## Zn<sub>4</sub>SeS<sub>3</sub> [P-43m, No. 215], magnesium replacing zinc, ordered phase of the alloy
r2SCAN with HSE06 band edges results
sole stable charge state: 0.00 e

## Al8SbAs7 [F-43m], In on Al's site, an ordered alloy, on the 16e site with 4 As neighbours at a mean 2.48 Å
HSE06 results
sole stable charge state: 0.00 e